Simulation summary

According to DFT (r2SCAN), orthorhombic Zr₃GeN in Cmcm has a lattice constant a of 3.497 Å, a lattice constant b of 11.19 Å and a lattice constant c of 8.636 Å. At the DFT (r2SCAN) level, a Zr(Hf) center in cubic Hf₃Zn₃N in Fd3̄m (1 of 12 replaced) shows a lattice constant a of 11.95 Å, a mean distance from the doped site to its 2 nearest neighbours of 2.268 Å and a change in volume per atom of 0.301 %. At the r2SCAN+D3(BJ) level, triclinic Ta₂W₂S₇Te in P1 shows a lattice constant a of 3.234 Å, a lattice constant b of 5.713 Å and a lattice constant c of 13.12 Å. At the DFT (PBEsol) level, Sn substituting for Ga in MnCoGa2 in I4/mmm (1 in 16) shows a lattice constant a of 3.888 Å, a lattice constant c of 6.579 Å, a mean distance from the doped site to its 12 nearest neighbours of 2.671 Å and a change in volume per atom of 1.703 %. According to DFT (r2SCAN), a Co(Cu) center in tetragonal CuZrP₂ in P4/nmm (1 of 8 replaced) has a lattice constant a of 3.594 Å, a lattice constant c of 9.250 Å, a mean distance from the doped site to its 8 nearest neighbours of 2.439 Å and a change in volume per atom of -0.878 %. According to DFT (r2SCAN), hexagonal TaAs in P6₃/mmc has a lattice constant a of 3.379 Å, a lattice constant c of 6.990 Å, a density of 12.29 g/cm³, a mean distance to the nearest neighbour of 2.619 Å and a shortest distance between two atoms of 2.619 Å. According to DFT (r2SCAN), HfFe2Ge in Fm-3m has a lattice constant a of 5.933 Å. At the hybrid DFT (HSE06) level, SnGeC2 in P-4m2 shows a lattice constant a of 3.383 Å, a lattice constant c of 9.642 Å, a density of 6.480 g/cm³, a mean distance to the nearest neighbour of 2.060 Å and a mean distance from Sn to its 4 nearest neighbours of 2.143 Å. According to DFT (r2SCAN), a Nb(Hf) center (site 1 of 3) in rhombohedral Hf₃VN₄ in R3̄m (5.56% Nb-doped) has a lattice constant a of 3.161 Å, a lattice constant c of 60.46 Å, a mean distance from the doped site to its 6 nearest neighbours of 2.299 Å and a change in volume per atom of -0.263 %. At the DFT (r2SCAN) level, monoclinic TaNbAsP in Cc shows a lattice constant a of 9.590 Å, a lattice constant b of 9.590 Å and a lattice constant c of 6.268 Å. At the DFT (r2SCAN) level, tetragonal Zr₂AuAg in I4/mmm shows a lattice constant a of 4.280 Å and a lattice constant c of 8.494 Å. At the DFT (r2SCAN) level, an Au(Ag) center (next to 8 Ag and 4 Sn) in triclinic Ag₅Sn₂ in P1̄ (1 of 20 replaced) shows a lattice constant a of 5.203 Å, a lattice constant b of 7.254 Å, a lattice constant c of 7.702 Å, a mean distance from the doped site to its 12 nearest neighbours of 3.006 Å and a change in volume per atom of 0.011 %. At the hybrid DFT (HSE06) level, Cd4HgSeTe4 in Imm2 shows a lattice constant a of 4.593 Å, a lattice constant b of 22.95 Å, a lattice constant c of 6.460 Å, a density of 6.044 g/cm³, a mean distance to the nearest neighbour of 2.770 Å and a shortest distance between two atoms of 2.665 Å. According to DFT (r2SCAN), monoclinic In₃Al₃As₄Sb₂ in Cm has a lattice constant a of 15.87 Å, a lattice constant b of 4.260 Å and a lattice constant c of 10.21 Å. According to DFT (r2SCAN), a Ti(Mo) center (next to 4 Mo and 4 Nb) in orthorhombic Nb₇Mo₅ in Cmmm (1 of 10 replaced) has a lattice constant a of 6.499 Å, a lattice constant b of 19.41 Å, a lattice constant c of 3.223 Å, a mean distance from the doped site to its 8 nearest neighbours of 2.791 Å and a change in volume per atom of 0.154 %. According to r2SCAN+D3(BJ), a Sb(Ti) center (site 2 of 4) in trigonal HfTi₄S₄Se₆ in P3m1 (25% Sb-doped) has a lattice constant a of 3.596 Å, a lattice constant c of 29.98 Å, a mean distance from the doped site to its 6 nearest neighbours of 2.710 Å and a change in volume per atom of 4.718 %. At the DFT (r2SCAN) level, a Sc(Hf) center in monoclinic Ba₂HfTe₄ in P2₁/m (1 of 4 replaced) shows a lattice constant a of 8.001 Å, a lattice constant b of 7.518 Å, a lattice constant c of 9.852 Å, a mean distance from the doped site to its 4 nearest neighbours of 2.752 Å and a change in volume per atom of -1.709 %. At the DFT (r2SCAN) level, rhombohedral BaCu₂Al in R3̄m shows a lattice constant a of 4.302 Å, a lattice constant c of 17.20 Å, a density of 5.267 g/cm³, a mean distance to the nearest neighbour of 2.670 Å and a shortest distance between two atoms of 2.502 Å. According to DFT (PBEsol), cubic V₃Cu in Pm3̄n has a lattice constant a of 4.649 Å. According to hybrid DFT (HSE06), rhombohedral Ca₂ZrPbO₆ in R3 has a lattice constant a of 5.689 Å and a lattice constant c of 14.53 Å. At the DFT (r2SCAN) level, a W(Ti) center in cubic TiFe₄Au in F4̄3m (1 of 4 replaced) (remark: doubtful) shows a lattice constant a of 6.837 Å, a mean distance from the doped site to its 16 nearest neighbours of 2.855 Å and a change in volume per atom of -0.727 %. According to DFT (r2SCAN), triclinic Y₂Ta₂C₃ in P1̄ has a lattice constant a of 3.388 Å, a lattice constant b of 5.784 Å and a lattice constant c of 6.102 Å. According to rVV10, triclinic SbBO₃ in P1̄ has a lattice constant a of 4.632 Å, a lattice constant b of 4.877 Å, a lattice constant c of 6.517 Å, a density of 4.311 g/cm³, a mean distance to the nearest neighbour of 1.517 Å and a mean spacing of the layers of 6.164 Å. According to r2SCAN+rVV10, PtPd3Se8 in C2/m has a lattice constant a of 9.909 Å, a lattice constant b of 7.493 Å and a lattice constant c of 8.166 Å. At the DFT (PBEsol) level, a Cs(Rb) center in tetragonal Rb₂NaHgF₆ in I4/m (10% Cs-doped) shows a lattice constant a of 6.172 Å, a lattice constant c of 8.978 Å, a mean distance from the doped site to its 12 nearest neighbours of 3.171 Å and a change in volume per atom of 0.636 %. According to DFT (r2SCAN), Br substituting for O in IrO2 in Pa-3 (6.25% Br) has a lattice constant a of 4.981 Å, a mean distance from the doped site to its 3 nearest neighbours of 2.232 Å and a change in volume per atom of 6.172 %. At the DFT (r2SCAN) level, a Li(Cu) center in orthorhombic Ag₅Cu in Amm2 (1 of 6 replaced) shows a lattice constant a of 4.688 Å, a lattice constant b of 2.846 Å, a lattice constant c of 14.84 Å, a mean distance from the doped site to its 12 nearest neighbours of 2.856 Å and a change in volume per atom of 0.467 %. At the r2SCAN+rVV10 level, an As(C) center in monoclinic HgCN₂ in P2₁/c (1 of 8 replaced) shows a lattice constant a of 5.535 Å, a lattice constant b of 6.958 Å, a lattice constant c of 6.746 Å, a mean distance from the doped site to its 2 nearest neighbours of 1.758 Å and a change in volume per atom of 1.862 %. According to DFT (r2SCAN), monoclinic MnRhBi₃ in C2/m has a lattice constant a of 8.964 Å, a lattice constant b of 13.97 Å and a lattice constant c of 4.126 Å. According to DFT (r2SCAN), rhombohedral Pd₃NiSe₆ in R3 has a lattice constant a of 6.400 Å and a lattice constant c of 16.59 Å. According to DFT (r2SCAN), AuCu3Al2 in C2/c has a lattice constant a of 5.286 Å, a lattice constant b of 5.286 Å and a lattice constant c of 11.82 Å. According to DFT (PBEsol), rhombohedral NiIn₂SnO₆ in R3 has a lattice constant a of 5.378 Å and a lattice constant c of 14.18 Å.